gas-phase dissociative electron attachment e⁻ + Ge(NMe2)3 → Ge(NMe2)2⁻ + NMe2 / B2GP-PLYP-D3(BJ)//ωB97X-D3(BJ) (remark: not checked against measurements) / 0 K thermochemical threshold energy: 1.08 eV
gas-phase dissociative ionization e⁻ + SiCl3(NHtBu) → SiCl2(NHtBu)⁺ + Cl + 2 e⁻ / PBE0-D3(BJ)//ωB97X-D3(BJ) (remark: not checked against measurements) / 0 K thermochemical threshold energy: 11.34 eV
Fe(CO)(NO)$_{2}$⁺ + CO + 2e⁻ channel in electron ionization of gas-phase Fe(CO)$_{2}$(NO)$_{2}$ / r2SCAN-D4//ωB97X-D3(BJ) (remark: not checked against measurements) / 0 K thermochemical threshold energy: 9.54 eV
gas-phase dissociative electron attachment e⁻ + IrCp(NMe3) → Ir(NMe3)⁻ (as loosely held pieces) + Cp / B2GP-PLYP-D3(BJ)//ωB97X-D3(BJ) (remark: not checked against measurements) / 0 K thermochemical threshold energy: 3.19 eV
gas-phase ion-pair formation e⁻ + Ru(EtCp)(CO) → Ru(EtCp)⁻ + CO⁺ + e⁻ / ωB97M-V//ωB97X-D3(BJ) (remark: not checked against measurements; a ground state's spin is unsure) / 0 K thermochemical threshold energy: 16.05 eV
the gas-phase dissociative electron attachment e⁻ + Ti(C5Me5) → Ti⁻ + C5Me5 / r2SCAN-D4//ωB97X-D3(BJ) (remark: not checked against measurements; a ground state's spin is unsure) / 0 K thermochemical threshold energy: 3.00 eV
gas-phase dissociative ionization e⁻ + MoO2EtCl → MoO2Cl⁺ + C2H5 + 2 e⁻ / r2SCAN-D4//ωB97X-D3(BJ) (remark: not checked against measurements) / 0 K thermochemical threshold energy: 12.00 eV
gas-phase EI fragmentation pathway MoHCl$_{3}$ + e⁻ → MoHCl$_{2}$ + Cl⁺ + 2e⁻ / B2GP-PLYP-D3(BJ)//ωB97X-D3(BJ) (remark: not checked against measurements) / 0 K thermochemical threshold energy: 16.84 eV
gas-phase dissociative electron attachment e⁻ + TaCl3(NMe2) → TaCl3 + NMe2⁻ / PBE0-D3(BJ)//ωB97X-D3(BJ) (remark: not checked against measurements; a ground state's spin is unsure) / 0 K thermochemical threshold energy: 3.39 eV
gas-phase dissociative electron attachment e⁻ + tBuSH → CH3C(CH2)(CH3)SH + H⁻, parent molecule: tert-butanethiol / r2SCAN-D4//ωB97X-D3(BJ) (remark: not checked against measurements) / 0 K thermochemical threshold energy: 3.35 eV
reaction SiHI(g) + e⁻ → SiI⁻(g) + H(g) / ωB97M-V//ωB97X-D3(BJ) (remark: not checked against measurements) / 0 K thermochemical threshold energy: 1.67 eV
gas-phase ion-pair formation e⁻ + GaMe2(OMe) → GaMe(OMe)⁺ + CH3⁻ + e⁻ / B2GP-PLYP-D3(BJ)//ωB97X-D3(BJ) (remark: not checked against measurements) / 0 K thermochemical threshold energy: 9.68 eV
gas-phase dissociative ionization e⁻ + CuF(vtms) → Cu(vtms)⁺ (rearranged) + F + 2 e⁻, vtms: vinyltrimethylsilane / ωB97M-V//ωB97X-D3(BJ) (remark: not checked against measurements) / 0 K thermochemical threshold energy: 11.06 eV
the gas-phase dissociative ionization e⁻ + InBr → In + Br⁺ + 2 e⁻ / B2GP-PLYP-D3(BJ)//ωB97X-D3(BJ) (remark: not checked against measurements) / 0 K thermochemical threshold energy: 15.58 eV
the gas-phase dissociative electron attachment e⁻ + CCl2I2 → CClI2 + Cl⁻ / B2GP-PLYP-D3(BJ)//ωB97X-D3(BJ) (remark: not checked against measurements) / 0 K thermochemical threshold energy: -0.72 eV
dissociative (e,2e) reaction of gas-phase AuO leading to O⁺ and atomic Au / PBE0-D3(BJ)//ωB97X-D3(BJ) (remark: not checked against measurements; includes a large, rough spin-orbit shift) / 0 K thermochemical threshold energy: 16.03 eV
gas-phase dissociative electron attachment e⁻ + HfCl4(NMe3) → HfCl4⁻ + NMe3 / r2SCAN-D4//ωB97X-D3(BJ) (remark: not checked against measurements) / 0 K thermochemical threshold energy: -0.13 eV
ion-pair production in the gas phase (e + TaF$_{2}$Cl$_{3}$ → TaF$_{2}$Cl$_{2}$⁺ + Cl⁻ + e) / PBE0-D3(BJ)//ωB97X-D3(BJ) (remark: not checked against measurements) / 0 K thermochemical threshold energy: 7.82 eV
gas-phase dissociative electron attachment e⁻ + SnH2Me → SnHMe⁻ + H / B2GP-PLYP-D3(BJ)//ωB97X-D3(BJ) (remark: not checked against measurements) / 0 K thermochemical threshold energy: 1.01 eV
gas-phase dissociative electron attachment e⁻ + SiH2(PMe3) → SiH(PMe3) + H⁻ / ωB97M-V//ωB97X-D3(BJ) (remark: not checked against measurements) / 0 K thermochemical threshold energy: 2.51 eV
dissociative ionization of gas-phase AlHF$_{2}$ by electron impact to give AlF$_{2}$⁺ + H + 2e⁻ / ωB97M-V//ωB97X-D3(BJ) (remark: not checked against measurements) / 0 K thermochemical threshold energy: 12.28 eV
the gas-phase dissociative electron attachment e⁻ + La(NH2)2 → La(NH2) + NH2⁻ / CCSD(T)//ωB97X-D3(BJ) (remark: not checked against measurements) / 0 K thermochemical threshold energy: 3.01 eV
reaction Ru(OAc)(g) + e⁻ → Ru⁻(g) + OAc(g) / PBE0-D3(BJ)//ωB97X-D3(BJ) (remark: not checked against measurements; an atom's spin-orbit lowering may be too small) / 0 K thermochemical threshold energy: 2.64 eV
gas-phase EI fragmentation pathway SiFBrI + e⁻ → SiFI + Br⁺ + 2e⁻ / CCSD(T)//ωB97X-D3(BJ) (remark: not checked against measurements) / 0 K thermochemical threshold energy: 13.76 eV
gas-phase dissociative ionization e⁻ + AlH3(PMe3) → AlH2(PMe3)⁺ + H + 2 e⁻ / CCSD(T)//ωB97X-D3(BJ) (remark: not checked against measurements) / 0 K thermochemical threshold energy: 8.86 eV
gas-phase EI fragmentation pathway SiHCl$_{3}$ + e⁻ → SiHCl$_{2}$ + Cl⁺ + 2e⁻ / r2SCAN-D4//ωB97X-D3(BJ) (remark: not checked against measurements) / 0 K thermochemical threshold energy: 17.63 eV
process C$_{2}$F$_{3}$I(g) + e⁻ → CFICF⁺(g, rearranged) + F(g) + 2e⁻, parent molecule: trifluoroiodoethylene / PBE0-D3(BJ)//ωB97X-D3(BJ) / 0 K thermochemical threshold energy: 14.21 eV
gas-phase dissociative electron attachment e⁻ + SnMe3(NCO) → SnMe3⁻ + NCO / PBE0-D3(BJ)//ωB97X-D3(BJ) (remark: not checked against measurements) / 0 K thermochemical threshold energy: 2.66 eV
the gas-phase dissociative ionization e⁻ + CrF5 → CrF4 + F⁺ + 2 e⁻ / r2SCAN-D4//ωB97X-D3(BJ) (remark: not checked against measurements) / 0 K thermochemical threshold energy: 19.54 eV
ion-pair production in the gas phase (e + SnOBr$_{2}$ → SnBr$_{2}$⁺ + O⁻ + e) / B2GP-PLYP-D3(BJ)//ωB97X-D3(BJ) (remark: not checked against measurements) / 0 K thermochemical threshold energy: 10.49 eV
ion-pair production in the gas phase (e + BBrI → BI⁺ + Br⁻ + e) / CCSD(T)//ωB97X-D3(BJ) (remark: not checked against measurements) / 0 K thermochemical threshold energy: 8.78 eV
gas-phase dissociative electron attachment e⁻ + LaHEt2 → LaEt2⁻ (rearranged) + H / PBE0-D3(BJ)//ωB97X-D3(BJ) (remark: not checked against measurements) / 0 K thermochemical threshold energy: 2.37 eV